r2SCAN+U+rVV10 run on delafossite cuprous ferrite (R3̄m, #166) finished: noncollinear stabilization energy relative to the most stable collinear configuration = 0.0 meV per magnetic atom, noncollinear stabilization energy with the crystal structure held fixed = 0.0 meV per magnetic atom, energy lowering from the most stable planar or collinear to a non-coplanar spin structure = 0.0 meV per magnetic atom, energy gain ΔE of the lowest spin order identified, collinear or noncollinear, vs. the candidate's own order = 0.0 meV per magnetic atom, m_net per magnetic atom (spins free to rotate) = 0.00 μ_B, magnetization allowing for noncollinear spins = 0.00 T
r2SCAN run on manganochromite (manganese chromite) finished: noncollinear stabilization energy relative to the most stable collinear configuration = 0.0 meV per magnetic atom, noncollinear stabilization energy with the crystal structure held fixed = 0.8 meV per magnetic atom, energy lowering from the most stable planar or collinear to a non-coplanar spin structure = 0.0 meV per magnetic atom, energy gain ΔE of the lowest spin order identified, collinear or noncollinear, vs. the candidate's own order = 1.9 meV per magnetic atom, m_net per magnetic atom (spins free to rotate) = 0.07 μ_B, magnetization allowing for noncollinear spins = 0.03 T